Computed values

formula; symmetry; functional; σ_abs/V for a small spherical nanoparticle in water at λ = 400–700 nm [μm²/μm³]; σ_abs/V for a small spherical nanoparticle in water at λ = 700–1350 nm [μm²/μm³]
SnPdCoTi; F-43m, no. 216; r²SCAN; 11; 5.7